compound, symmetry, theory, net non-4f spin moment including spin–orbit interaction [μB per formula unit]
tetragonal Nd₂Bi, I4/mmm, r²SCAN+rVV10, 0.91